DFT results

- Rh3CoGa2 (space group P-3m1, #164): PET-OMat-S (machine-learned potential) bulk modulus 184 GPa